DFT results

crystal  case  theory  remark  nuclear quadrupole coupling constant C_Q of ⁷¹Ga [MHz]  η (EFG)
glassy Ga2O3  Ga atom (bonded to 4 O; to 5 O without the defect; 2.27 Å from the defect) at an O vacancy holding one H (charge +1; as H on metal; the missing O was bonded to 3 Ga; nearest metals Ga at 1.7 Å, Ga at 2.1 Å, Ga at 2.3 Å, Ga at 3.3 Å and Ga at 3.3 Å)  r2SCAN meta-GGA  such values missed their lab check; a learned potential made the glass  31.9  0.40
a-Ga-Zn-O (cation ratio Ga:Zn = 1:1)  Ga atom (bonded to 4 O at 1.83 to 1.96 Å), defect-free, melt-quenched sample 5  r2SCAN meta-GGA  such values missed their lab check; a learned potential made the glass  -21.3  0.88